First-principles data

Formula; Space group; System; Theory; Remark; Result
addition MoO2I2(g) + CH3OH(g) → MoO(CH3O)(OH)I2(g); -; -; ωB97M-V//ωB97X-D3(BJ); not checked against measurements; "ΔH of reaction at 298 K -32.9 kJ mol⁻¹; reaction free energy ΔG at 100 °C and 1 bar 29.3 kJ mol⁻¹; reaction free energy ΔG at 200 °C and 1 bar 46.1 kJ mol⁻¹; reaction free energy ΔG at 300 °C and 1 bar 62.6 kJ mol⁻¹; reaction free energy ΔG at 400 °C and 1 bar 78.9 kJ mol⁻¹"
β-Ga2O3; -; (V_O + Ge_Ga) complex, charge state +1, O site with 3 Ga neighbours at 1.84–1.94 Å and Ga site with 4 O neighbours at 1.84–1.87 Å; r²SCAN; such values missed their lab check; "initial-state chemical shift of the oxygen 1s binding energy, referenced to the perfect lattice, for the atom with the higher value of 2 distinct kinds lying 3.0 Å from the centre of the defect 0.54 eV; O 1s EB(defective) − EB(pristine) in the initial-state picture for an atom 3.1 Å from the defect centre 0.35 eV; O 1s EB(defective) − EB(pristine) in the initial-state picture for an atom 3.4 Å from the defect centre 0.58 eV; initial-state ΔEB(O 1s), defective minus perfect crystal, for a single atom 3.6 Å from the defect centre (lower signed value of 2 site types there) 0.33 eV; initial-state chemical shift of the oxygen 1s binding energy, referenced to the perfect lattice, for the atom with the higher value of 2 distinct kinds lying 3.6 Å from the centre of the defect 0.49 eV"
[Cr(C3H4N2)(H2O)5]³⁺(aq) ⇌ [Cr(C3H4N2)(OH)(H2O)4]²⁺(aq) + H⁺(aq); -; ligand, in any protonation state: pyrazole; ωB97M-V/SMD//B3LYP-D4 with no outer waters and a literature proton hydration energy; "this method missed its lab check; the method's mean absolute error on like measurements is 4.1 log units"; "acid ionization constant (pK_a) at 25 °C -5.5; standard Gibbs free energy change for the reaction at 25 °C -31.2 kJ mol⁻¹"
bare, unpassivated amorphous InGaZnO4; -; "C atom (in C2H5O; bonded to 3 H and C) of reacted Si(OEt)4 (split into C6H15O3Si (on O and Zn) and C2H5O (on Zn)), at a coverage of 0.86/nm²"; r²SCAN ΔSCF on r²SCAN+rVV10 geometries; "its lab check passed, but had no case like this; one small patch, and a learned potential made the glass; other products may be lower"; C 1s core ionization energy (relative to the vacuum level of the surface with no adsorbate, calibrated using one experimental peak) 290.18 eV
the gas-phase dissociative ionization e⁻ + WCp(CO)2 → WCp(CO)⁺ + CO + 2 e⁻; -; -; r²SCAN-D4//ωB97X-D3(BJ); "not checked against measurements; a ground state's spin is unsure"; thermodynamic threshold energy at 0 K 9.28 eV
Cu; Fm-3m; solute Si on the (111) surface, unreconstructed, with the A step (close-packed, with a square microfacet), on the vicinal (557) surface with terraces 12.4 Å wide, one Si per 7.6 Å of step, relative to Si in place of a top-layer Cu atom in the terrace's middle; r²SCAN+rVV10 on rescaled PBEsol geometries; "not checked against measurements; sensitive to the k-mesh"; "E_site (solute replacing Cu at the step edge) -0.02 eV; site energy of the solute embedded in the lower terrace in place of a top-layer copper atom at the step foot 0.20 eV; site energy as a step-attached adatom (extra Cu atom referenced to the bulk) 0.35 eV; E_site (solute adatom on the terrace, μ_Cu = E_bulk per atom) 1.43 eV"
W(CH3C(CH2)(CH3)N)((CH3)3CN) adsorbed on Si-terminated tetragonal WSi2(112); -; -; rev-vdW-DF2; -; "closest W(ads)–Si(surf) contact 2.56 Å; shortest bond from adsorbate W to surface W 3.24 Å; closest C(ads)–Si(surf) contact 1.92 Å; closest N(ads)–Si(surf) contact 1.80 Å; d_max(C-C) within the adsorbate 1.56 Å; max. W-N bond length (adsorbate) 1.99 Å"
H loss from adsorbed HCOOH to give COOH* and H* on Mo(110) after preadsorption of 2.3 C5H5 per nm²; -; in-plane cell area 1.75 nm²; harmonic transition-state theory on rev-vdW-DF2; this method missed its lab check on clean surfaces' barriers; "200 °C forward rate constant, log10(k/s⁻¹) 11.1; 300 °C forward rate constant, log10(k/s⁻¹) 11.5; 400 °C forward rate constant, log10(k/s⁻¹) 11.8; log10 of the reverse rate constant in s⁻¹ at 300 °C, per site at unit coverages 5.2"
methylated amorphous SiO2 with 2.8 Si-CH3/nm² and 1.4 OH/nm² (model of SiOCH); -; inhibitor layer of trimethoxy(propyl)silane (bound by Si(nPr)(OMe)3 + H* → SiC5H13O2* + CH4O), A = 1.45 nm² per cell; HSE06-D3(BJ)//r²SCAN+rVV10; "r2SCAN+rVV10 missed its lab check on layers' densities and losses; another form might fill its gaps; one patch of a glass that a learned potential made; the slab may have a lower form; this layer may not form"; θ_sat, until sites run out or further molecules gain over 0.6 eV less than the first 0.7 molecules per nm²
CH2CCHCCH adsorbed on Al-terminated θ-CuAl2(001); -; -; RPBE//rev-vdW-DF2; the same calculation in rev-vdW-DF2 missed its lab check; "Ead (negative = bound) -2.43 eV; formation energy ΔEf with respect to gaseous CH4 and H2 7.22 eV"
[B(C4H4O6)(OH)2]- (solvent: water); -; "tetrahedral, singlet, ligand bound by 1 alcohol O and 1 carboxyl O, protonated at alcohol O and carboxyl O; ligand, in any protonation state: L-tartrate"; ωB97M-V/SMD//B3LYP-D4 with 12 explicit outer waters; -; sum of IAO charges on the outer-shell water molecules -0.20 e
tetragonal Al1 N2 Ti1; I4_1/amd; H_i migration, at the energy maximum along the (001) in-plane migration path, 1 N and 2 Ti around H; r²SCAN; -; "lower vibrational energy ħω of H perpendicular to the migration path (host atoms fixed) 156 meV; higher H vibrational frequency ħω normal to the jump path in a rigid host lattice 236 meV"
gaseous iPr; -; name: isopropyl radical; CCSD(T)//ωB97X-D3(BJ); not checked against measurements; vertical ionization potential 7.73 eV
interstitial C defect in the near-interface region of a SiO2/4H-SiC(11-20) stack; -; 0.9 Å into the 4H-SiC from interface 1, bonded to 1 C + 2 Si at charge +2, bonded to 1 C + 3 Si at charge -2; HSE06; "one site in one model; one charge is only metastable; a lower state of another sort isn't counted; the defect moves or rebonds away from this site; this method missed its lab check; includes rebonding"; "optical transition level for charge -1 → 0 above EV of 4H-SiC 1.65 eV; Franck-Condon shift in the final state of the -1 → 0 charge transition 2.20 eV; 1D configuration coordinate offset ΔQ, charge states 0/-1 10.4 amu^½ Å"
adsorbate-free Ru(0001) surface; -; ordered monolayer of the alkyne C6H10 (R-C≡CH → RCC* + ½ H2, R = butyl), grafting density 5.29 molecules/nm², 1 per simulation cell; rev-vdW-DF2; not checked against measurements; "reaction energy per molecule relative to the uncoated surface and gas-phase molecules (negative = favorable) -2.73 eV; areal reaction energy ΔE/A (uncoated surface and gas as reference, ΔE < 0 favorable) -14.4 eV/nm²; bare-substrate work function 5.33 eV"
the gas-phase reaction BiH2(NEtMe) → BiH2(NHMe) + C2H4; -; -; transition-state theory on ωB97M-V//PBE0-D3(BJ); not checked against measurements; "log10(k∞/s⁻¹) at 200 °C -15.0; log10(k∞/s⁻¹) at 300 °C -10.1; log10(k∞/s⁻¹) at 400 °C -6.6"
bare TiN(100); -; ordered monolayer of the carboxylic acid C7H6O2 (R-COOH → RCOO* + ½ H2, R = phenyl), 3.74 molecules per nm², 1 per cell; rev-vdW-DF2; "this kind of calculation missed its lab check; such tilts were far too large"; off-normal tilt of the molecular chains 3 degrees
the gas-phase dissociative electron attachment e⁻ + SnMe3(CH2Ph) → SnMe3⁻ + CH2Ph; -; -; ωB97M-V//ωB97X-D3(BJ); not checked against measurements; thermodynamic threshold energy at 0 K 0.98 eV
vacuum-separated HfO2 (011) slab containing 8 cation planes and constructed from the non-centrosymmetric orthorhombic structure (space group Pca2_1); -; polar direction c, strained -3% along both in-plane directions, compensating ions added per 35 Å² cell: 1 OH⁻ on the positive side, 1 H⁺ on the negative side; r²SCAN+rVV10; "not checked against measurements; it may have no barrier to the lower form; only metastable"; "layer-averaged bond length for cation layer 1 (layer 1 at the positive polar face) 2.059 Å; layer-averaged bond length for cation layer 2 (layer 1 at the positive polar face) 2.098 Å; layer-averaged bond length for cation layer 3 (layer 1 at the positive polar face) 2.114 Å; layer-averaged bond length for cation layer 4 (layer 1 at the positive polar face) 2.110 Å; layer-averaged bond length for cation layer 5 (layer 1 at the positive polar face) 2.110 Å; layer-averaged bond length for cation layer 6 (layer 1 at the positive polar face) 2.110 Å"
(0001)-oriented wurtzite AlN between short-circuited titanium-terminated TiC(111) electrodes; -; single-domain slab with 8 cation planes, TiC in the NaCl structure strained to fit it, atomically abrupt interfaces; TASK on r²SCAN+rVV10 geometries; "the same calculation in r2SCAN+rVV10 missed its lab check; includes any change in the interface's bonding"; ΔΦB for electrons (P away from electrode − P toward electrode) -0.97 eV
Ruddlesden-Popper Ca2ZrO4; -; (001) film at -2% biaxial strain, space group Pbca, the ideal Ruddlesden-Popper cell's axes a ≤ b, single domain at 0 K and fixed strain; LDA; not checked against measurements; "mean static dielectric constant ε0 20.7; out-of-plane static dielectric constant 16.5; static εr (E ∥ a) 22.8; static εr along b 22.8; εc(0) 16.5"
Gd-substituted wurtzite Al0.67Sc0.33N (8.33% cation-site substitution); -; zero stress, one Al28Sc16Gd4N48 special quasirandom structure (SQS); LDA; -; c-axis longitudinal acoustic velocity with piezoelectric stiffening 7.74 km/s
monoclinic (P21/c) ZrO2 with Al on 3.12% of the cation sites, Y on 3.12% of the cation sites and compensating vacancies on 1.56% of the O sites; -; stress-free, one quasi-random Zr30AlYO63 cell; LDA; not checked against measurements; energy above the polar orthorhombic phase (Pca2_1) -38.4 meV per formula unit
O vacancy next to 2 substitutional N on 2 neighboring O sites, near the interface of amorphous SiO2 on amorphous InGaZnO4; -; 0.8 Å into the a-InGaZnO4 from interface 1; r²SCAN; "one site in one model; a lower structure may be missing; includes a wider rearrangement of the stack; an unsure charge correction; not checked against measurements"; ΔE of passivation exchanging atoms with molecular N2 and O2 (negative means exothermic), EF = midgap of amorphous InGaZnO4 7.99 eV